* Ti2HgBr4 (C2/m), neutral Hg-on-Ti antisite, 28-atom cell, from the pure elements: r2SCAN (remark: doubtful: it includes the strain energy of another functional's geometry) formation energy 3.6 eV
* ZrCo2P2, film, in (100) orientation,, thickness t ≈ 7 Å (ordered-cell indices), Ni substitution at the outermost Co sites: r2SCAN work function 4.5 eV
* Co2PtNi (P4/mmm, #123), neutral interstitial oxygen, cell size N_atoms = 32: r²SCAN+rVV10 density of states within about 0.4 eV of the Fermi level 0.758 states/eV per atom, spin polarisation near the Fermi level -66.02 %, net spin moment of the cell 41.91 μB, largest spin moment on one atom 2.141 μB
* (11-20)-oriented MnFe2Ni surface (P3m1, #156), 6.1 Å slab: LDA computed band gap 0.0 eV
* Mg4NiAu2 (R-3m), (10-10) surface, 3.9 Å film: r2SCAN density of states within about 0.2 eV of the Fermi level 0.429 states/eV per atom
* ScMn2Al5 (I4/mmm), neutral Al-on-Sc antisite, 32-atom cell, from the pure elements: HSE06 (remark: doubtful: it includes the strain energy of another functional's geometry) formation energy 2.6 eV
* TiMoAlC (P6_3mc, #186): PBEsol density of states within about 0.2 eV of the Fermi level 0.437 states/eV per atom, shear modulus (Hill average) 130.3 GPa, Young's modulus (Hill average) 314.1 GPa, elastic constant C11 346.2 GPa, elastic constant C12 80.39 GPa, elastic constant C13 107.0 GPa
* Ba2Cu2SO3 (Fmmm): SevenNet-0 (machine-learned potential) (remark: doubtful: the cell and its end members may not have kept one structure) energy of mixing from BaCuO2 and BaCuS2 in the P4/mmm structure 82.73 meV/atom
* In8Te2Se3S3 (Cm), sheet, 1 layer: LDA (remark: doubtful) electron affinity 4.4 eV
* BaSrBiCl (Cm): r2SCAN (remark: doubtful) mean electron effective mass 0.44 electron masses
* Rb3KAg2P2 (Pm), neutral K-on-Rb antisite (site 1 of 3), 32-atom cell: r2SCAN mean outward shift of the defect site's first shell of neighbours -0.017 Å, largest shift of a host atom 0.096 Å
* Co9Ag7 (P3m1, #156): EAM (force field) elastic constant C44 42.33 GPa, Poisson's ratio (Hill average) 0.350
* InGaSb2 (P3m1), Pb substituting for In, 1 in 9: r2SCAN lattice constant a 4.501 Å, lattice constant c 7.397 Å, mean distance from the doped site to its 4 nearest neighbours 2.919 Å, change in volume per atom 1.091 %
* Pd2Si (P31m, #157), antimony substituting for silicon (site 2 of 2), 1 out of 9: rMS-RPBEl (remark: doubtful: it includes the strain energy of another functional's geometry) substitution energy 0.7 eV
* HfZr3TiN5 (I4mm, #107), oxygen substituting for nitrogen (next to 1 Hf, 1 Ti and 4 Zr), with 4% oxygen: r2SCAN density of states within about 0.4 eV of the Fermi level 0.362 states/eV per atom
* Rh2In2Sn (P-3m1), (10-10) surface, 7.7 Å film: HSE06 (remark: doubtful: it includes the strain energy of another functional's geometry) surface energy 1.4 J/m²